Computed values

At the DFT (r2SCAN) level, AuPt4Ba2As3 (P-4m2, #115) shows a ħω_p of 3.89 eV, a vF,rms of 5.37 ×10⁵ m/s, a product of electrical resistivity ρ and carrier mean free path λ of 17.8 ×10⁻¹⁶ Ω m², a minimum plasma frequency of 2.60 eV, a highest plasma frequency ωp in any direction of 4.40 eV and a resistivity–mean free path product along the best axis of 14.0 ×10⁻¹⁶ Ω m².
At the DFT (r2SCAN) level, Hf6C5O (C2/m, #12) shows a ħω_p of 5.09 eV, a vF,rms of 8.15 ×10⁵ m/s, a product of electrical resistivity ρ and carrier mean free path λ of 15.7 ×10⁻¹⁶ Ω m², a minimum plasma frequency of 4.99 eV, a highest plasma frequency ωp in any direction of 5.14 eV and a resistivity–mean free path product along the best axis of 15.3 ×10⁻¹⁶ Ω m².
According to DFT (r2SCAN), InAu6Cu (Amm2, #38) has a ħω_p of 7.07 eV, a vF,rms of 10.9 ×10⁵ m/s, a product of electrical resistivity ρ and carrier mean free path λ of 11.1 ×10⁻¹⁶ Ω m², a minimum plasma frequency of 6.86 eV, a highest plasma frequency ωp in any direction of 7.24 eV and a resistivity–mean free path product along the best axis of 10.9 ×10⁻¹⁶ Ω m².
At the r2SCAN+rVV10 level, SnSc4Te4 (C2/m, #12) shows a ħω_p of 1.53 eV, a vF,rms of 4.38 ×10⁵ m/s, a product of electrical resistivity ρ and carrier mean free path λ of 93.7 ×10⁻¹⁶ Ω m², a minimum plasma frequency of 1.38 eV, a highest plasma frequency ωp in any direction of 1.72 eV and a resistivity–mean free path product along the best axis of 76.8 ×10⁻¹⁶ Ω m².
At the r2SCAN+U level, Mn2Li3Cl8 (C2/m, #12) shows a ħω_p of 1.02 eV, a vF,rms of 1.32 ×10⁵ m/s, a product of electrical resistivity ρ and carrier mean free path λ of 68.0 ×10⁻¹⁶ Ω m², a minimum plasma frequency of 0.72 eV, a highest plasma frequency ωp in any direction of 1.29 eV and a resistivity–mean free path product along the best axis of 44.8 ×10⁻¹⁶ Ω m².
According to DFT (r2SCAN), InTiZr2N (P4/mmm, #123) has a ħω_p of 1.89 eV, a vF,rms of 2.64 ×10⁵ m/s, a product of electrical resistivity ρ and carrier mean free path λ of 38.8 ×10⁻¹⁶ Ω m², a minimum plasma frequency of 1.60 eV, a highest plasma frequency ωp in any direction of 2.02 eV and a resistivity–mean free path product along the best axis of 36.0 ×10⁻¹⁶ Ω m².
At the DFT (r2SCAN) level, CuNi2Y (R-3m, #166) shows a ħω_p of 4.80 eV, a vF,rms of 5.51 ×10⁵ m/s, a product of electrical resistivity ρ and carrier mean free path λ of 12.1 ×10⁻¹⁶ Ω m², a minimum plasma frequency of 3.72 eV, a highest plasma frequency ωp in any direction of 5.25 eV and a resistivity–mean free path product along the best axis of 10.1 ×10⁻¹⁶ Ω m².
At the DFT (r2SCAN) level, IrNiBaP2 (I-4m2, #119) shows a ħω_p of 4.40 eV, a vF,rms of 4.62 ×10⁵ m/s, a product of electrical resistivity ρ and carrier mean free path λ of 12.8 ×10⁻¹⁶ Ω m², a minimum plasma frequency of 3.08 eV, a highest plasma frequency ωp in any direction of 4.92 eV and a resistivity–mean free path product along the best axis of 10.1 ×10⁻¹⁶ Ω m².
According to DFT (r2SCAN), Ga2AuNiSr (P4/nmm, #129) has a ħω_p of 4.63 eV, a vF,rms of 5.92 ×10⁵ m/s, a product of electrical resistivity ρ and carrier mean free path λ of 14.0 ×10⁻¹⁶ Ω m², a minimum plasma frequency of 3.09 eV, a highest plasma frequency ωp in any direction of 5.24 eV and a resistivity–mean free path product along the best axis of 10.9 ×10⁻¹⁶ Ω m².
According to DFT (r2SCAN), CuPt2Ba3 (Pnma, #62) has a ħω_p of 1.77 eV, a vF,rms of 2.53 ×10⁵ m/s, a product of electrical resistivity ρ and carrier mean free path λ of 41.9 ×10⁻¹⁶ Ω m², a minimum plasma frequency of 1.75 eV, a highest plasma frequency ωp in any direction of 1.80 eV and a resistivity–mean free path product along the best axis of 40.1 ×10⁻¹⁶ Ω m².
At the DFT (r2SCAN) level, Al5MoTi6 (Cmmm, #65) shows a ħω_p of 2.04 eV, a vF,rms of 1.79 ×10⁵ m/s, a product of electrical resistivity ρ and carrier mean free path λ of 22.6 ×10⁻¹⁶ Ω m², a minimum plasma frequency of 1.75 eV, a highest plasma frequency ωp in any direction of 2.26 eV and a resistivity–mean free path product along the best axis of 18.6 ×10⁻¹⁶ Ω m².
At the r2SCAN+rVV10 level, YLa2Ca3Te6 (C2/m, #12) shows a ħω_p of 3.06 eV, a vF,rms of 5.04 ×10⁵ m/s, a product of electrical resistivity ρ and carrier mean free path λ of 28.0 ×10⁻¹⁶ Ω m², a minimum plasma frequency of 2.58 eV, a highest plasma frequency ωp in any direction of 3.35 eV and a resistivity–mean free path product along the best axis of 24.3 ×10⁻¹⁶ Ω m².
At the DFT (r2SCAN) level, CaY3Ir (P21/m) shows a ħω_p of 1.89 eV, a vF,rms of 2.23 ×10⁵ m/s, a product of electrical resistivity ρ and carrier mean free path λ of 34.2 ×10⁻¹⁶ Ω m², a minimum plasma frequency of 1.52 eV, a highest plasma frequency ωp in any direction of 2.17 eV and a resistivity–mean free path product along the best axis of 26.6 ×10⁻¹⁶ Ω m².
At the DFT (r2SCAN) level, DyNi2B2C (I4/mmm) shows a ħω_p of 4.77 eV, a vF,rms of 4.09 ×10⁵ m/s, a product of electrical resistivity ρ and carrier mean free path λ of 10.0 ×10⁻¹⁶ Ω m², a minimum plasma frequency of 4.31 eV, a highest plasma frequency ωp in any direction of 4.99 eV and a resistivity–mean free path product along the best axis of 9.22 ×10⁻¹⁶ Ω m².
According to DFT (r2SCAN), Y4O (Pm-3m, #221) has a ħω_p of 2.25 eV, a vF,rms of 2.49 ×10⁵ m/s and a product of electrical resistivity ρ and carrier mean free path λ of 26.0 ×10⁻¹⁶ Ω m².
According to DFT (r2SCAN), PdRhRuTa (Pmmm, #47) has a ħω_p of 5.30 eV, a vF,rms of 4.99 ×10⁵ m/s, a product of electrical resistivity ρ and carrier mean free path λ of 9.46 ×10⁻¹⁶ Ω m², a minimum plasma frequency of 4.67 eV, a highest plasma frequency ωp in any direction of 6.00 eV and a resistivity–mean free path product along the best axis of 7.41 ×10⁻¹⁶ Ω m².
According to DFT (r2SCAN), Pd4MgSb2 (P4/mmm, #123) has a ħω_p of 6.38 eV, a vF,rms of 7.92 ×10⁵ m/s, a product of electrical resistivity ρ and carrier mean free path λ of 9.75 ×10⁻¹⁶ Ω m², a minimum plasma frequency of 6.26 eV, a highest plasma frequency ωp in any direction of 6.44 eV and a resistivity–mean free path product along the best axis of 9.57 ×10⁻¹⁶ Ω m².
According to DFT (r2SCAN), Al2InAg4 (P3m1, #156) has a ħω_p of 6.22 eV, a vF,rms of 9.93 ×10⁵ m/s, a product of electrical resistivity ρ and carrier mean free path λ of 13.6 ×10⁻¹⁶ Ω m², a minimum plasma frequency of 5.60 eV, a highest plasma frequency ωp in any direction of 6.51 eV and a resistivity–mean free path product along the best axis of 11.9 ×10⁻¹⁶ Ω m².
At the r2SCAN+U level, Rb5UO5 (C2/m) shows a ħω_p of 1.44 eV, a vF,rms of 4.35 ×10⁵ m/s, a product of electrical resistivity ρ and carrier mean free path λ of 106 ×10⁻¹⁶ Ω m², a minimum plasma frequency of 0.06 eV, a highest plasma frequency ωp in any direction of 2.08 eV and a resistivity–mean free path product along the best axis of 53.0 ×10⁻¹⁶ Ω m².
According to DFT (r2SCAN), Ca2Ni2Au (Immm) has a ħω_p of 3.84 eV, a vF,rms of 4.87 ×10⁵ m/s, a product of electrical resistivity ρ and carrier mean free path λ of 17.1 ×10⁻¹⁶ Ω m², a minimum plasma frequency of 3.48 eV, a highest plasma frequency ωp in any direction of 4.11 eV and a resistivity–mean free path product along the best axis of 14.7 ×10⁻¹⁶ Ω m².
At the DFT (r2SCAN) level, Zr4GaGe7 (I-4m2) shows a ħω_p of 2.87 eV, a vF,rms of 5.49 ×10⁵ m/s, a product of electrical resistivity ρ and carrier mean free path λ of 35.1 ×10⁻¹⁶ Ω m², a minimum plasma frequency of 1.92 eV, a highest plasma frequency ωp in any direction of 3.24 eV and a resistivity–mean free path product along the best axis of 27.9 ×10⁻¹⁶ Ω m².
At the DFT (r2SCAN) level, Ga2Zn2Ni3 (R-3m, #166) shows a ħω_p of 5.62 eV, a vF,rms of 7.52 ×10⁵ m/s, a product of electrical resistivity ρ and carrier mean free path λ of 11.9 ×10⁻¹⁶ Ω m², a minimum plasma frequency of 4.59 eV, a highest plasma frequency ωp in any direction of 6.07 eV and a resistivity–mean free path product along the best axis of 10.1 ×10⁻¹⁶ Ω m².
According to r2SCAN+rVV10, NpPtCsS3 (Cmcm, #63) has a ħω_p of 1.73 eV, a vF,rms of 3.12 ×10⁵ m/s, a product of electrical resistivity ρ and carrier mean free path λ of 52.3 ×10⁻¹⁶ Ω m², a minimum plasma frequency of 0.24 eV, a highest plasma frequency ωp in any direction of 2.85 eV and a resistivity–mean free path product along the best axis of 19.8 ×10⁻¹⁶ Ω m².
According to DFT (r2SCAN), Pd4La2CaAs4 (Pmmm, #47) has a ħω_p of 2.31 eV, a vF,rms of 4.39 ×10⁵ m/s, a product of electrical resistivity ρ and carrier mean free path λ of 46.1 ×10⁻¹⁶ Ω m², a minimum plasma frequency of 2.05 eV, a highest plasma frequency ωp in any direction of 2.44 eV and a resistivity–mean free path product along the best axis of 35.7 ×10⁻¹⁶ Ω m².